Simulation summary

Calculations on C₁₂H₁₁BrO₄ in P1̄ with r2SCAN+rVV10 yield an elastic constant (C44) of 6.9 GPa, an elastic constant (C55) of 7.6 GPa, an elastic constant (C66) of 11.8 GPa, an elastic constant (C14) of -3.4 GPa, an elastic constant (C15) of 6.9 GPa and an elastic constant (C16) of -7.5 GPa. Calculations on AsSc₄Te₄ in C2/m with r2SCAN+rVV10 yield an elastic constant (C11) of 97.9 GPa, an elastic constant (C12) of 37.3 GPa, an elastic constant (C13) of 26.3 GPa, an elastic constant (C22) of 111 GPa, an elastic constant (C23) of 21.7 GPa and an elastic constant (C33) of 119 GPa.